DFT results

[DD-r2SCANH with spin-orbit coupling] MgZnS2 [Pna21]: lowest direct band-to-band transition energy minus band gap in DD-r2SCANH = 0.00 eV